Calculated properties

Task: estimate the r2SCAN+rVV10 result for an unsupported 8-cation-layer ZrO2 (011) slab cleaved from the monoclinic P21/c phase (with 1 × (O added as a peroxide) on each face per 38 Å² cell) (remark: not checked against measurements).
Answer: distance between cation planes 1 and 2, counting inward from the surface (average of top and bottom faces) 1.403 angstrom, distance between cation planes 2 and 3, counting inward from the surface (average of top and bottom faces) 2.190 angstrom, distance between cation planes 3 and 4, counting inward from the surface (average of top and bottom faces) 1.544 angstrom and distance between cation planes 4 and 5, counting inward from the surface (average of top and bottom faces) 2.151 angstrom